Relaxed structures from a DFT study of SiH2Cl2 adsorbed on Si-terminated MnP-type RhSi(011) (axes b < a < c) precovered with 10.1 F per nm²

They can include metastable forms and reference structures, such as a clean host or a free molecule. Learned potentials proposed many of the starting structures, and made any amorphous part.

A slab (Cl2F16H2Rh48Si49), relaxed in rev-vdW-DF2 with the first 48 atoms held:
117
Lattice="13.2151 0 0 -5.5688 11.9845 0 0 0 25" pbc="T T F"
Si 12.645 1.027 6
Si 5.431 1.414 6
Si 7.949 4.023 6
Si 0.735 4.41 6
Si 3.253 7.019 6
Si 9.255 7.406 6
Si -1.443 10.016 6
Si 4.559 10.403 6
Rh 10.353 0.718 6.726
Rh 1.421 2.201 6.726
Rh 5.657 3.714 6.726
Rh 9.94 5.197 6.726
Rh 0.961 6.71 6.726
Rh 5.244 8.194 6.726
Rh -3.735 9.707 6.726
Rh 0.548 11.19 6.726
Rh 3.475 0.243 6.992
Rh 7.711 1.756 6.992
Rh -1.221 3.239 6.992
Rh 3.015 4.752 6.992
Rh 7.298 6.235 6.992
Rh -1.681 7.748 6.992
Rh 2.602 9.231 6.992
Rh 6.838 10.744 6.992
Si 3.701 2.543 7.718
Si 9.702 2.93 7.718
Si -0.995 5.539 7.718
Si 5.006 5.926 7.718
Si 7.524 8.535 7.718
Si 0.31 8.922 7.718
Si 2.828 11.531 7.718
Si -4.386 11.918 7.718
Si 0.161 2.173 8.795
Si 6.162 2.559 8.795
Si 8.68 5.169 8.795
Si 1.466 5.556 8.795
Si 3.984 8.165 8.795
Si -3.23 8.552 8.795
Si -0.712 11.161 8.795
Si 5.289 11.548 8.795
Rh 6.848 0.35 9.521
Rh 11.084 1.863 9.521
Rh 2.152 3.346 9.521
Rh 6.388 4.859 9.521
Rh -2.544 6.343 9.521
Rh 1.692 7.856 9.521
Rh 5.975 9.339 9.521
Rh -3.004 10.852 9.521
Rh 4.225 1.378 9.728
Rh -0.478 4.372 9.748
Rh 8.044 7.375 9.715
Rh -0.962 8.897 9.739
Rh 3.356 10.374 9.73
Rh 8.452 2.942 9.765
Rh 3.743 5.925 9.762
Rh 7.595 11.94 9.825
Si 9.128 0.714 10.473
Si 1.982 1.104 10.521
Si 4.414 3.714 10.464
Si 10.46 4.099 10.505
Si -0.251 6.693 10.49
Si 5.723 7.097 10.528
Si 8.241 9.694 10.519
Si 1.068 10.063 10.495
Si 5.537 0.445 11.62
Si 11.698 0.759 11.646
Si 0.884 3.43 11.634
Si 6.904 3.719 11.645
Si 9.439 6.376 11.635
Si 4.732 9.444 11.65
Si -2.42 9.727 11.62
Si 2.296 6.76 11.707
Rh 11.79 3.059 12.136
Rh 7.106 6.113 12.145
Rh 7.639 1.456 12.187
Rh 2.406 9.047 12.184
Rh 6.741 10.473 12.207
Rh -2.344 11.973 12.213
Rh 2.957 4.508 12.258
Rh -1.74 7.492 12.251
Rh 0.719 1.207 12.413
Rh 4.986 2.667 12.402
Rh 9.099 4.041 12.4
Rh 4.2 11.762 12.442
Rh 0.352 5.716 12.463
Rh 8.81 8.598 12.469
Rh -0.155 10.154 12.453
Rh 4.593 7.196 12.605
Si 5.209 4.946 13.253
Si 0.48 7.99 13.3
Si 9.5 1.853 13.713
Si 6.69 8.068 13.659
Si -3.693 10.601 13.708
Si 1.371 11.629 13.659
F 11.036 2.382 14.189
Si 2.612 3.369 14.274
F 9.873 5.189 14.302
Si -2.098 6.298 14.25
F 6.197 9.549 14.287
F 1.281 2.39 14.409
F 2.596 10.816 14.395
F -4.896 11.436 14.451
F 3.743 2.262 14.669
F -0.902 5.292 14.719
H 4.122 7.245 14.706
F 5.516 4.714 14.817
F 6.119 0.195 14.924
F 0.634 7.95 14.909
F -2.825 10.112 14.969
F 7.109 7.411 15.072
F 8.906 1.759 15.203
F -2.415 7.185 15.53
F 2.47 4.295 15.569
Si 3.717 7.366 16.207
H 2.323 6.914 16.37
Cl 3.919 9.336 16.695
Cl 4.966 6.252 17.361

A slab (Cl2F16H2Rh48Si49), relaxed in rev-vdW-DF2 with the first 48 atoms held:
117
Lattice="13.2151 0 0 -5.5688 11.9845 0 0 0 25" pbc="T T F"
Si 12.645 1.027 6
Si 5.431 1.414 6
Si 7.949 4.023 6
Si 0.735 4.41 6
Si 3.253 7.019 6
Si 9.255 7.406 6
Si -1.443 10.016 6
Si 4.559 10.403 6
Rh 10.353 0.718 6.726
Rh 1.421 2.201 6.726
Rh 5.657 3.714 6.726
Rh 9.94 5.197 6.726
Rh 0.961 6.71 6.726
Rh 5.244 8.194 6.726
Rh -3.735 9.707 6.726
Rh 0.548 11.19 6.726
Rh 3.475 0.243 6.992
Rh 7.711 1.756 6.992
Rh -1.221 3.239 6.992
Rh 3.015 4.752 6.992
Rh 7.298 6.235 6.992
Rh -1.681 7.748 6.992
Rh 2.602 9.231 6.992
Rh 6.838 10.744 6.992
Si 3.701 2.543 7.718
Si 9.702 2.93 7.718
Si -0.995 5.539 7.718
Si 5.006 5.926 7.718
Si 7.524 8.535 7.718
Si 0.31 8.922 7.718
Si 2.828 11.531 7.718
Si -4.386 11.918 7.718
Si 0.161 2.173 8.795
Si 6.162 2.559 8.795
Si 8.68 5.169 8.795
Si 1.466 5.556 8.795
Si 3.984 8.165 8.795
Si -3.23 8.552 8.795
Si -0.712 11.161 8.795
Si 5.289 11.548 8.795
Rh 6.848 0.35 9.521
Rh 11.084 1.863 9.521
Rh 2.152 3.346 9.521
Rh 6.388 4.859 9.521
Rh -2.544 6.343 9.521
Rh 1.692 7.856 9.521
Rh 5.975 9.339 9.521
Rh -3.004 10.852 9.521
Rh 4.221 1.39 9.73
Rh -0.485 4.372 9.747
Rh 8.05 7.373 9.718
Rh -0.957 8.905 9.746
Rh 8.452 2.931 9.762
Rh 3.737 5.91 9.782
Rh 3.351 10.368 9.764
Rh 7.59 11.939 9.798
Si 9.128 0.708 10.471
Si 1.962 1.107 10.509
Si 10.454 4.1 10.512
Si -0.262 6.692 10.495
Si 5.754 7.08 10.46
Si 8.247 9.69 10.511
Si 1.074 10.068 10.531
Si 4.434 3.705 10.557
Si 11.685 0.763 11.648
Si 0.848 3.434 11.631
Si 6.92 3.704 11.571
Si 9.419 6.352 11.639
Si -2.403 9.763 11.622
Si 5.497 0.591 11.653
Si 2.268 6.707 11.656
Si 4.745 9.44 11.668
Rh 11.781 3.063 12.15
Rh 3.211 0.03 12.206
Rh 7.649 1.458 12.198
Rh 2.839 4.431 12.205
Rh 7.108 6.108 12.181
Rh -1.777 7.506 12.226
Rh 6.779 10.444 12.237
Rh 2.372 8.994 12.252
Rh 0.702 1.19 12.416
Rh 9.092 4.038 12.401
Rh 4.581 7.223 12.431
Rh 4.2 11.736 12.446
Rh 0.333 5.769 12.498
Rh 8.857 8.613 12.467
Rh -0.151 10.231 12.465
Rh 5.051 2.855 12.615
Si 0.327 8.045 13.321
Si 6.643 8.209 13.306
Si 9.502 1.816 13.729
Si -3.768 10.664 13.687
Si 1.32 11.702 13.703
Si 6.027 4.766 13.821
F 11.027 2.396 14.19
Si 2.576 3.468 14.313
F 9.894 5.178 14.312
Si -2.15 6.354 14.254
F 1.398 2.294 14.402
F 2.526 10.947 14.536
F -5.019 11.384 14.486
Cl 3.286 7.926 14.734
F 3.831 2.565 14.85
F -0.913 5.429 14.778
F 6.031 0.302 14.933
F 7.094 4.128 14.854
F 4.947 5.378 14.857
F 0.333 8.075 14.937
F 6.526 8.348 14.915
F -2.862 10.207 14.938
F 8.954 1.668 15.233
F 2.19 4.41 15.541
F -2.565 7.256 15.498
H 4.776 10.211 15.825
Si 3.864 9.184 16.369
H 2.584 9.661 16.93
Cl 4.806 7.968 17.698

A slab (Cl2F16H2Rh48Si49), relaxed in rev-vdW-DF2 with the first 48 atoms held:
117
Lattice="13.2151 0 0 -5.5688 11.9845 0 0 0 25" pbc="T T F"
Si 12.645 1.027 6
Si 5.431 1.414 6
Si 7.949 4.023 6
Si 0.735 4.41 6
Si 3.253 7.019 6
Si 9.255 7.406 6
Si -1.443 10.016 6
Si 4.559 10.403 6
Rh 10.353 0.718 6.726
Rh 1.421 2.201 6.726
Rh 5.657 3.714 6.726
Rh 9.94 5.197 6.726
Rh 0.961 6.71 6.726
Rh 5.244 8.194 6.726
Rh -3.735 9.707 6.726
Rh 0.548 11.19 6.726
Rh 3.475 0.243 6.992
Rh 7.711 1.756 6.992
Rh -1.221 3.239 6.992
Rh 3.015 4.752 6.992
Rh 7.298 6.235 6.992
Rh -1.681 7.748 6.992
Rh 2.602 9.231 6.992
Rh 6.838 10.744 6.992
Si 3.701 2.543 7.718
Si 9.702 2.93 7.718
Si -0.995 5.539 7.718
Si 5.006 5.926 7.718
Si 7.524 8.535 7.718
Si 0.31 8.922 7.718
Si 2.828 11.531 7.718
Si -4.386 11.918 7.718
Si 0.161 2.173 8.795
Si 6.162 2.559 8.795
Si 8.68 5.169 8.795
Si 1.466 5.556 8.795
Si 3.984 8.165 8.795
Si -3.23 8.552 8.795
Si -0.712 11.161 8.795
Si 5.289 11.548 8.795
Rh 6.848 0.35 9.521
Rh 11.084 1.863 9.521
Rh 2.152 3.346 9.521
Rh 6.388 4.859 9.521
Rh -2.544 6.343 9.521
Rh 1.692 7.856 9.521
Rh 5.975 9.339 9.521
Rh -3.004 10.852 9.521
Rh 4.221 1.388 9.729
Rh -0.484 4.372 9.748
Rh 8.053 7.375 9.71
Rh -0.961 8.9 9.74
Rh 3.358 10.374 9.743
Rh 8.455 2.928 9.768
Rh 3.73 5.901 9.764
Rh 7.591 11.939 9.799
Si 9.135 0.694 10.501
Si 1.965 1.109 10.508
Si 4.429 3.708 10.547
Si 10.454 4.1 10.513
Si -0.254 6.694 10.5
Si 5.745 7.08 10.453
Si 8.244 9.691 10.51
Si 1.066 10.078 10.5
Si 5.498 0.561 11.643
Si 11.681 0.755 11.641
Si 0.844 3.423 11.63
Si 6.919 3.709 11.585
Si 9.452 6.366 11.647
Si -2.402 9.756 11.62
Si 2.283 6.734 11.706
Si 4.719 9.415 11.696
Rh 11.774 3.052 12.149
Rh 3.211 0.024 12.205
Rh 7.639 1.458 12.201
Rh 2.833 4.431 12.198
Rh 7.119 6.113 12.151
Rh 2.375 9.039 12.186
Rh 6.758 10.416 12.235
Rh -1.737 7.518 12.255
Rh 0.696 1.185 12.408
Rh 9.093 4.044 12.407
Rh 4.588 7.194 12.425
Rh 0.332 5.745 12.489
Rh 8.861 8.608 12.458
Rh -0.159 10.205 12.453
Rh 4.213 11.745 12.503
Rh 5.037 2.854 12.595
Si 0.457 8.027 13.325
Si 6.638 8.18 13.306
Si 9.484 1.863 13.732
Si -3.76 10.651 13.68
Si 1.263 11.713 13.702
Si 5.883 4.844 13.758
F 11.026 2.386 14.205
Si 2.549 3.467 14.307
F 9.887 5.218 14.326
Si -2.099 6.335 14.263
F 1.4 2.262 14.383
F -5.04 11.396 14.413
F 2.411 10.876 14.512
F -0.895 5.34 14.733
F 4.757 5.573 14.682
H 5.054 10.918 14.704
F 5.978 0.341 14.919
F 3.817 2.608 14.873
F 6.869 4.257 14.89
F 0.623 7.969 14.925
F 6.655 8.26 14.914
F -2.901 10.211 14.965
F 8.907 1.76 15.229
F 2.109 4.412 15.51
F -2.423 7.238 15.531
Cl 3.851 8.665 16.088
Si 4.721 10.528 16.14
H 3.795 11.492 16.767
Cl 6.469 10.511 17.198

A slab (Cl2F16H2Rh48Si49), relaxed in rev-vdW-DF2 with the first 48 atoms held:
117
Lattice="13.2151 0 0 -5.5688 11.9845 0 0 0 25" pbc="T T F"
Si 12.645 1.027 6
Si 5.431 1.414 6
Si 7.949 4.023 6
Si 0.735 4.41 6
Si 3.253 7.019 6
Si 9.255 7.406 6
Si -1.443 10.016 6
Si 4.559 10.403 6
Rh 10.353 0.718 6.726
Rh 1.421 2.201 6.726
Rh 5.657 3.714 6.726
Rh 9.94 5.197 6.726
Rh 0.961 6.71 6.726
Rh 5.244 8.194 6.726
Rh -3.735 9.707 6.726
Rh 0.548 11.19 6.726
Rh 3.475 0.243 6.992
Rh 7.711 1.756 6.992
Rh -1.221 3.239 6.992
Rh 3.015 4.752 6.992
Rh 7.298 6.235 6.992
Rh -1.681 7.748 6.992
Rh 2.602 9.231 6.992
Rh 6.838 10.744 6.992
Si 3.701 2.543 7.718
Si 9.702 2.93 7.718
Si -0.995 5.539 7.718
Si 5.006 5.926 7.718
Si 7.524 8.535 7.718
Si 0.31 8.922 7.718
Si 2.828 11.531 7.718
Si -4.386 11.918 7.718
Si 0.161 2.173 8.795
Si 6.162 2.559 8.795
Si 8.68 5.169 8.795
Si 1.466 5.556 8.795
Si 3.984 8.165 8.795
Si -3.23 8.552 8.795
Si -0.712 11.161 8.795
Si 5.289 11.548 8.795
Rh 6.848 0.35 9.521
Rh 11.084 1.863 9.521
Rh 2.152 3.346 9.521
Rh 6.388 4.859 9.521
Rh -2.544 6.343 9.521
Rh 1.692 7.856 9.521
Rh 5.975 9.339 9.521
Rh -3.004 10.852 9.521
Rh 4.221 1.384 9.741
Rh -0.482 4.377 9.749
Rh 8.065 7.397 9.741
Rh -0.967 8.91 9.727
Rh 3.366 10.377 9.735
Rh 8.454 2.934 9.768
Rh 3.729 5.899 9.756
Rh 7.582 11.951 9.798
Si 9.131 0.708 10.476
Si 1.969 1.108 10.48
Si 10.465 4.085 10.528
Si -0.279 6.717 10.462
Si 5.75 7.075 10.451
Si 8.236 9.719 10.513
Si 1.075 10.078 10.484
Si 4.423 3.706 10.554
Si 0.897 3.398 11.618
Si 6.9 3.686 11.578
Si 9.436 6.322 11.648
Si -2.422 9.72 11.633
Si 5.506 0.532 11.662
Si 11.659 0.77 11.651
Si 2.313 6.755 11.704
Si 4.723 9.405 11.691
Rh 3.257 0.022 12.139
Rh 7.64 1.432 12.193
Rh -1.397 3.223 12.242
Rh 2.86 4.442 12.212
Rh 7.104 6.094 12.165
Rh -1.725 7.47 12.233
Rh 2.383 9.058 12.186
Rh 6.76 10.419 12.226
Rh 0.674 1.186 12.36
Rh 9.062 4.002 12.395
Rh 0.327 5.638 12.392
Rh 4.582 7.176 12.418
Rh -0.154 10.155 12.422
Rh 4.192 11.72 12.448
Rh 8.838 8.552 12.454
Rh 5.033 2.831 12.595
Si 0.463 7.945 13.261
Si 6.594 8.17 13.304
Si -1.755 5.378 13.62
Si 1.39 11.577 13.655
Si 9.449 1.77 13.753
Si 5.88 4.816 13.763
F 10.98 2.321 14.206
F -2.896 11.126 14.242
F 1.471 2.12 14.309
Si 2.601 3.359 14.274
F 9.96 5.023 14.277
Si -4.107 9.992 14.276
F 2.623 10.784 14.408
F 7.877 10.998 14.627
F 4.749 5.518 14.704
F 3.869 2.491 14.838
F 6.114 0.126 14.914
F 6.874 4.221 14.885
F 0.644 7.869 14.86
F 6.466 8.364 14.898
F -0.958 5.323 15.023
F 8.876 1.644 15.243
H 3.564 8.014 15.163
F 2.131 4.24 15.515
F -3.793 9.195 15.615
Si 3.238 7.756 16.604
H 2.306 6.622 16.773
Cl 2.393 9.459 17.376
Cl 4.981 7.341 17.603

A slab (Cl2F16H2Rh48Si49), relaxed in rev-vdW-DF2 with the first 48 atoms held:
117
Lattice="13.2151 0 0 -5.5688 11.9845 0 0 0 25" pbc="T T F"
Si 12.645 1.027 6
Si 5.431 1.414 6
Si 7.949 4.023 6
Si 0.735 4.41 6
Si 3.253 7.019 6
Si 9.255 7.406 6
Si -1.443 10.016 6
Si 4.559 10.403 6
Rh 10.353 0.718 6.726
Rh 1.421 2.201 6.726
Rh 5.657 3.714 6.726
Rh 9.94 5.197 6.726
Rh 0.961 6.71 6.726
Rh 5.244 8.194 6.726
Rh -3.735 9.707 6.726
Rh 0.548 11.19 6.726
Rh 3.475 0.243 6.992
Rh 7.711 1.756 6.992
Rh -1.221 3.239 6.992
Rh 3.015 4.752 6.992
Rh 7.298 6.235 6.992
Rh -1.681 7.748 6.992
Rh 2.602 9.231 6.992
Rh 6.838 10.744 6.992
Si 3.701 2.543 7.718
Si 9.702 2.93 7.718
Si -0.995 5.539 7.718
Si 5.006 5.926 7.718
Si 7.524 8.535 7.718
Si 0.31 8.922 7.718
Si 2.828 11.531 7.718
Si -4.386 11.918 7.718
Si 0.161 2.173 8.795
Si 6.162 2.559 8.795
Si 8.68 5.169 8.795
Si 1.466 5.556 8.795
Si 3.984 8.165 8.795
Si -3.23 8.552 8.795
Si -0.712 11.161 8.795
Si 5.289 11.548 8.795
Rh 6.848 0.35 9.521
Rh 11.084 1.863 9.521
Rh 2.152 3.346 9.521
Rh 6.388 4.859 9.521
Rh -2.544 6.343 9.521
Rh 1.692 7.856 9.521
Rh 5.975 9.339 9.521
Rh -3.004 10.852 9.521
Rh 4.226 1.389 9.736
Rh -0.485 4.371 9.748
Rh 8.051 7.373 9.714
Rh -0.964 8.9 9.74
Rh 3.358 10.373 9.739
Rh 8.453 2.933 9.764
Rh 3.731 5.9 9.767
Rh 7.591 11.94 9.794
Si 9.128 0.705 10.475
Si 1.969 1.104 10.506
Si 4.433 3.708 10.548
Si 10.453 4.103 10.514
Si -0.258 6.694 10.494
Si 5.747 7.077 10.461
Si 8.247 9.688 10.509
Si 1.065 10.077 10.494
Si 11.676 0.754 11.64
Si 0.843 3.415 11.627
Si 6.922 3.717 11.586
Si 9.441 6.362 11.649
Si -2.41 9.747 11.625
Si 5.507 0.556 11.67
Si 2.279 6.715 11.702
Si 4.726 9.414 11.697
Rh 11.774 3.051 12.146
Rh 3.212 0.013 12.204
Rh 7.652 1.456 12.198
Rh 2.833 4.416 12.2
Rh 7.111 6.128 12.18
Rh -1.745 7.51 12.249
Rh 2.371 9.022 12.178
Rh 6.766 10.433 12.223
Rh 0.697 1.174 12.404
Rh 9.094 4.044 12.406
Rh 4.574 7.189 12.425
Rh -0.148 10.195 12.45
Rh 0.324 5.732 12.478
Rh 8.846 8.604 12.468
Rh 4.199 11.734 12.45
Rh 5.044 2.846 12.593
Si 0.446 8.014 13.303
Si 6.603 8.223 13.32
Si 9.492 1.813 13.741
Si -3.758 10.641 13.689
Si 1.388 11.62 13.672
Si 5.895 4.824 13.767
F 11.016 2.393 14.193
Si 2.567 3.418 14.295
F 9.895 5.203 14.325
Si -2.102 6.331 14.263
F 1.406 2.224 14.372
F 2.626 10.795 14.379
F -5.024 11.379 14.443
F -0.889 5.351 14.741
F 4.744 5.507 14.696
F 3.832 2.535 14.839
F 6.892 4.244 14.892
F 0.607 7.968 14.909
F 6.473 8.403 14.913
F 6.162 0.187 14.952
F -2.874 10.195 14.955
F 8.926 1.679 15.234
H 3.569 7.966 15.152
F 2.149 4.344 15.523
F -2.438 7.236 15.525
Si 3.265 7.76 16.608
H 2.24 6.717 16.82
Cl 2.597 9.545 17.367
Cl 4.988 7.205 17.569

A slab (Cl2F16H2Rh48Si49), relaxed in rev-vdW-DF2 with the first 48 atoms held:
117
Lattice="13.2151 0 0 -5.5688 11.9845 0 0 0 25" pbc="T T F"
Si 12.645 1.027 6
Si 5.431 1.414 6
Si 7.949 4.023 6
Si 0.735 4.41 6
Si 3.253 7.019 6
Si 9.255 7.406 6
Si -1.443 10.016 6
Si 4.559 10.403 6
Rh 10.353 0.718 6.726
Rh 1.421 2.201 6.726
Rh 5.657 3.714 6.726
Rh 9.94 5.197 6.726
Rh 0.961 6.71 6.726
Rh 5.244 8.194 6.726
Rh -3.735 9.707 6.726
Rh 0.548 11.19 6.726
Rh 3.475 0.243 6.992
Rh 7.711 1.756 6.992
Rh -1.221 3.239 6.992
Rh 3.015 4.752 6.992
Rh 7.298 6.235 6.992
Rh -1.681 7.748 6.992
Rh 2.602 9.231 6.992
Rh 6.838 10.744 6.992
Si 3.701 2.543 7.718
Si 9.702 2.93 7.718
Si -0.995 5.539 7.718
Si 5.006 5.926 7.718
Si 7.524 8.535 7.718
Si 0.31 8.922 7.718
Si 2.828 11.531 7.718
Si -4.386 11.918 7.718
Si 0.161 2.173 8.795
Si 6.162 2.559 8.795
Si 8.68 5.169 8.795
Si 1.466 5.556 8.795
Si 3.984 8.165 8.795
Si -3.23 8.552 8.795
Si -0.712 11.161 8.795
Si 5.289 11.548 8.795
Rh 6.848 0.35 9.521
Rh 11.084 1.863 9.521
Rh 2.152 3.346 9.521
Rh 6.388 4.859 9.521
Rh -2.544 6.343 9.521
Rh 1.692 7.856 9.521
Rh 5.975 9.339 9.521
Rh -3.004 10.852 9.521
Rh 4.226 1.388 9.729
Rh -0.484 4.372 9.746
Rh 8.055 7.385 9.716
Rh -0.961 8.895 9.739
Rh 3.361 10.376 9.742
Rh 8.455 2.927 9.768
Rh 3.731 5.901 9.762
Rh 7.591 11.93 9.821
Si 5.749 7.08 10.448
Si 9.136 0.694 10.504
Si 1.974 1.109 10.5
Si 4.429 3.708 10.545
Si 10.455 4.102 10.515
Si -0.252 6.69 10.5
Si 1.065 10.077 10.501
Si 8.233 9.691 10.566
Si 11.698 0.775 11.625
Si 0.85 3.424 11.63
Si 6.919 3.701 11.583
Si 9.451 6.383 11.646
Si -2.392 9.739 11.6
Si 5.508 0.546 11.65
Si 2.287 6.738 11.704
Si 4.723 9.411 11.671
Rh 11.781 3.062 12.15
Rh 7.121 6.103 12.144
Rh 3.233 0.004 12.183
Rh 7.638 1.453 12.206
Rh 2.839 4.432 12.201
Rh 2.386 9.047 12.182
Rh -1.73 7.513 12.263
Rh 6.734 10.422 12.309
Rh 0.713 1.183 12.399
Rh 9.088 4.055 12.407
Rh 4.594 7.199 12.413
Rh 0.337 5.743 12.489
Rh 8.872 8.613 12.511
Rh -0.147 10.193 12.464
Rh 4.231 11.79 12.519
Rh 5.035 2.843 12.587
Si 0.479 8.018 13.328
Si 6.647 8.125 13.342
Si 9.455 1.918 13.728
Si 5.875 4.832 13.748
Si -3.585 10.601 13.728
Si 1.301 11.677 13.72
F 11.013 2.402 14.213
Si 2.556 3.463 14.304
F 9.883 5.224 14.333
Si -2.087 6.322 14.266
F 1.402 2.257 14.382
F -4.744 11.434 14.541
F 2.423 10.849 14.567
F -0.895 5.305 14.728
F 4.751 5.572 14.67
Cl 5.442 10.912 14.849
F 5.992 0.331 14.91
F 3.815 2.601 14.886
F 6.856 4.25 14.89
F 0.659 7.954 14.928
F 6.586 8.125 14.954
F -2.677 10.1 14.959
F 8.901 1.801 15.237
F 2.105 4.398 15.514
F -2.388 7.211 15.551
H 12.573 1.149 15.973
Si 11.78 0.029 16.513
H 10.561 0.406 17.261
Cl 7.353 10.723 17.59

A slab (F16Rh48Si48), relaxed in rev-vdW-DF2 with the first 48 atoms held:
112
Lattice="13.2151 0 0 -5.5688 11.9845 0 0 0 25" pbc="T T F"
Si 12.645 1.027 6
Si 5.431 1.414 6
Si 7.949 4.023 6
Si 0.735 4.41 6
Si 3.253 7.019 6
Si 9.255 7.406 6
Si -1.443 10.016 6
Si 4.559 10.403 6
Rh 10.353 0.718 6.726
Rh 1.421 2.201 6.726
Rh 5.657 3.714 6.726
Rh 9.94 5.197 6.726
Rh 0.961 6.71 6.726
Rh 5.244 8.194 6.726
Rh -3.735 9.707 6.726
Rh 0.548 11.19 6.726
Rh 3.475 0.243 6.992
Rh 7.711 1.756 6.992
Rh -1.221 3.239 6.992
Rh 3.015 4.752 6.992
Rh 7.298 6.235 6.992
Rh -1.681 7.748 6.992
Rh 2.602 9.231 6.992
Rh 6.838 10.744 6.992
Si 3.701 2.543 7.718
Si 9.702 2.93 7.718
Si -0.995 5.539 7.718
Si 5.006 5.926 7.718
Si 7.524 8.535 7.718
Si 0.31 8.922 7.718
Si 2.828 11.531 7.718
Si -4.386 11.918 7.718
Si 0.161 2.173 8.795
Si 6.162 2.559 8.795
Si 8.68 5.169 8.795
Si 1.466 5.556 8.795
Si 3.984 8.165 8.795
Si -3.23 8.552 8.795
Si -0.712 11.161 8.795
Si 5.289 11.548 8.795
Rh 6.848 0.35 9.521
Rh 11.084 1.863 9.521
Rh 2.152 3.346 9.521
Rh 6.388 4.859 9.521
Rh -2.544 6.343 9.521
Rh 1.692 7.856 9.521
Rh 5.975 9.339 9.521
Rh -3.004 10.852 9.521
Rh 4.228 1.38 9.733
Rh -0.479 4.374 9.748
Rh 8.052 7.376 9.71
Rh -0.964 8.898 9.742
Rh 3.354 10.374 9.729
Rh 8.451 2.944 9.768
Rh 3.739 5.918 9.752
Rh 7.595 11.94 9.827
Si 9.124 0.716 10.477
Si 1.985 1.102 10.521
Si 4.417 3.709 10.474
Si 10.457 4.102 10.508
Si -0.258 6.696 10.495
Si 5.752 7.083 10.469
Si 8.246 9.694 10.527
Si 1.06 10.066 10.5
Si 5.539 0.455 11.64
Si 11.699 0.761 11.645
Si 0.876 3.432 11.63
Si 9.44 6.386 11.645
Si 4.726 9.473 11.644
Si -2.421 9.726 11.627
Si 6.906 3.726 11.658
Si 2.272 6.765 11.694
Rh 11.786 3.059 12.137
Rh 7.1 6.115 12.138
Rh 7.643 1.459 12.196
Rh 2.948 4.518 12.249
Rh 2.409 9.06 12.181
Rh 6.736 10.476 12.211
Rh -2.342 11.971 12.215
Rh -1.74 7.497 12.263
Rh 0.719 1.211 12.409
Rh 4.994 2.695 12.432
Rh 9.1 4.05 12.407
Rh 0.343 5.715 12.466
Rh 4.574 7.198 12.457
Rh 8.796 8.603 12.48
Rh -0.145 10.153 12.47
Rh 4.195 11.771 12.452
Si 5.166 4.985 13.263
Si 0.495 7.988 13.319
Si 6.62 8.061 13.643
Si 9.503 1.874 13.72
Si -3.697 10.606 13.712
Si 1.417 11.598 13.672
F 11.044 2.385 14.195
Si 2.585 3.407 14.284
F 9.865 5.203 14.314
Si -2.092 6.295 14.259
F 6.142 9.54 14.282
F 1.285 2.379 14.386
F -4.912 11.436 14.442
F 2.621 10.808 14.464
F 3.742 2.335 14.696
F -0.905 5.267 14.702
F 6.137 0.195 14.907
F 5.379 4.904 14.856
F 0.697 7.905 14.914
F 7.03 7.388 15.048
F -2.843 10.113 14.979
F 8.899 1.801 15.206
F -2.381 7.18 15.545
F 2.374 4.335 15.558
